Computed values

* GaAl₂Te₃ (space group Cmc2₁, No. 36): r2SCAN+D4 magnetic moment 0.00 μB per atom
* Sr₂MgFeSi₄O₁₂ (space group I4, No. 79): r²SCAN (remark: the magnetic order is undecided) magnetic moment 0.20 μB per atom
* TaS₂Cl₂ (space group P1̄, No. 2): r²SCAN magnetic moment 0.00 μB per atom
* Ti₂VSnC₂Sb (space group P3m1, No. 156): r²SCAN magnetic moment 0.00 μB per atom
* FeMoO₄ (space group P1̄, No. 2): r2SCAN+U+rVV10 magnetic moment 0.00 μB per atom
* UCu5 (space group F-43m): r²SCAN magnetic moment 0.00 μB per atom
* YSnI₅ (space group C2/m, No. 12): r²SCAN magnetic moment 0.00 μB per atom
* ordered Ta₀.₅Nb₀.₅ (space group P4₂/mmc, No. 131): r²SCAN magnetic moment 0.00 μB per atom
* MgZr₃Sn₃O₁₃ (space group P6₃, No. 173): HSE magnetic moment 0.00 μB per atom
* Pt₅Au₄B (space group Cmcm, No. 63): r²SCAN magnetic moment 0.00 μB per atom
* Cs4NaSnWO3F9 (space group P3m1): r²SCAN magnetic moment 0.00 μB per atom
* Ca4SnAs4 (space group P-421c): r2SCAN+rVV10 magnetic moment 0.00 μB per atom